one Cl atom replacing one O atom in amorphous In-Ga oxide (In:Ga atomic ratio 2:1), 4-fold O site, pre-defect In–O distances 2.16/2.17/2.25/2.30 Å
functional: HSE06 (relaxed in HSE06)
remark: a learned potential made the glass; not checked against measurements; one site in one model; may include the glass's own relaxation
(1+/1−) thermodynamic transition level below the conduction band edge: -1.18 eV

B19 MoRh (Pmma)
functional: GGA-PBEsol
remark: not checked against measurements; the lattice has imaginary phonons at 295 K in one or more functionals
aa component of the squared intraband plasma frequency, (ħω_p,aa)²: 46.3 eV²
(ħω_p,b)²: 57.9 eV²
(ħω_p,c)²: 41.8 eV²

Ge(100)-(2×1), with one H on each dimer atom, ordered monolayer of the alkene C10H20 (Ge-H* + R-CH=CH2 → Ge-CH2CH2R*, R = octyl), 3.13 molecules per nm², 1 per cell
functional: rev-vdW-DF2
count of tail torsion angles in the gauche state: 0 per cell
average number of molecule–surface bonds: 1 per molecule
adsorbate–surface C–Ge bond length: 2.01 Å

low-density amorphous InGaZnO4 (5.53 g/cm³), 13 O atoms (those within 4 Å of the defect) at an O vacancy holding one H (charge -1; as H on metal; the missing O was bonded to 2 In and 1 Ga; nearest metals In at 1.9 Å, Ga at 1.9 Å, In at 2.1 Å, Zn at 3.9 Å and Zn at 3.9 Å)
functional: r²SCAN
remark: not checked against measurements; a learned potential made the glass; metals trap two of the electrons, and in HSE06 such forms are almost never as stable as charge +1; without the cell's charged background, about 0.2 eV higher per unit of positive charge
mean initial-state ΔE_B(O 1s) relative to the same atoms with no defect: -0.17 eV

otherwise H-covered Si0.5Ge0.5(001)-2×1, reaction Ge2H6(g) → GeH3* + GeH3* (dissociative adsorption) at the two atoms of one dimer (bare Si and bare Si), 2.46 nm² cell
functional: transition-state theory on ωB97M-V//r2SCAN+rVV10
remark: r2SCAN+rVV10 missed its lab check on barriers; a lower path may exist; one random arrangement of the alloy
log₁₀ of the first-order rate constant for reaction from the adsorbed state, in s⁻¹, at 800 °C: 9.3
log₁₀ of the first-order rate constant for reaction from the adsorbed state, in s⁻¹, at 1000 °C: 9.7

an isolated pair of neutral Ca and Co atoms, lowest electronic state found, classical scattering by the repulsive part of the potential, by centre-of-mass energy
functional: scalar-relativistic MP2
remark: not checked against measurements; less sure, as one determinant describes the pair poorly; far from CCSD(T), as second order isn't enough
elastic momentum-transfer cross section Q_m at 100 eV: 2.90 Å²
elastic momentum-transfer cross section Q_m at 300 eV: 1.80 Å²
elastic momentum-transfer cross section Q_m at 1000 eV: 0.987 Å²
elastic momentum-transfer cross section Q_m at 3000 eV: 0.484 Å²

the reactant complex of the gas-phase reaction MoO2Br2 + cyclo[NHSiH2NHSiH2] → MoO(cyclo[NSiH2NHSiH2])(OH)Br2, singlet; second reactant: a molecular model of a silazane ring of two Si; surface modeled: silicon nitride
functional: r2SCAN-D4//ωB97X-D3(BJ)
remark: not checked against measurements; a structure keeps a stray imaginary mode
enthalpy change from the free reactants at 298 K: -48.4 kJ mol⁻¹

the gas-phase reaction PtCl2 → PtCl + Cl
functional: RPBE//PBE0-D3(BJ)
remark: not checked against measurements; spin-orbit coupling is treated only roughly
reaction enthalpy at 298 K: 340.9 kJ mol⁻¹

ZnMe2 adsorbed on hydroxylated β-Ga2O3(010), with 5.8 terminal OH and 5.8 bridging OH per nm², coverage 0.73 per nm², intact
functional: HSE06-D3//r2SCAN+rVV10
remark: not checked against measurements; at best metastable, as a reacted form is lower in r2SCAN+rVV10
electronic adsorption energy ΔE_ads, exothermic negative: -0.74 eV

polar o-phase (Pca21) ZrO2 (001) film with 8 layers of metal ions and vacuum on both sides, [001] polar axis, 1×2 in-plane supercell, 1 extra O²⁻ on the positive surface and 1 missing from the negative surface per 53 Å²
functional: r2SCAN+rVV10
remark: not checked against measurements
d_1,2 (cation layers numbered from the P+ surface): 2.556 Å
d_2,3 (cation layers numbered from the P+ surface): 2.523 Å
d_3,4 (cation layers numbered from the P+ surface): 2.513 Å
d_4,5 (cation layers numbered from the P+ surface): 2.537 Å
d_5,6 (cation layers numbered from the P+ surface): 2.537 Å
d_6,7 (cation layers numbered from the P+ surface): 2.557 Å

polar o-phase (Pca21) HfO2 (101) film with 8 layers of metal ions and vacuum on both sides, polar c axis, in-plane lattice parameters relaxed, as-cut surface areas, clean surfaces, faces labeled by the as-cut polarization
functional: r2SCAN+rVV10
remark: not checked against measurements; the film left that phase as it relaxed, and what it became depends on the search
mean cation–O bond length for 2-coordinate O on the positively polarized surface: 2.00 Å
mean QTAIM charge of O with 2 nearest-neighbour cations at the polarisation's positive face: -1.26 e
mean cation–O bond length for 3-coordinate O on the positively polarized surface: 2.10 Å
mean QTAIM charge of O with 3 nearest-neighbour cations at the polarisation's positive face: -1.30 e

B1 magnesia, Pd incorporated on the Mg sublattice
functional: HSE
distance between Pd and its nearest neighbor O in the -1 charge state: 2.23 Å
off-centre displacement of the Pd atom at charge -1: 0.00 Å
distance between Pd and its nearest neighbor O in the -2 charge state: 2.22 Å
off-centre displacement of the Pd atom at charge -2: 0.28 Å